- hafnium(IV) oxide (Pca2₁), zirconium–strontium complex (Zr_Hf–Sr_Hf): HSE06 total magnetic moment in charge state 0 0 μB, total magnetic moment in charge state -2 0 μB